ωB97X-D3(BJ) run on Nb(CH₃)₃Cl₂ + OH → Nb(CH₂)(CH₃)₂Cl₂ + H₂O (abstraction, gas phase) (remark: a species has a lower, rearranged form) finished: Hirshfeld atomic charge of niobium in product 1 = 0.76 e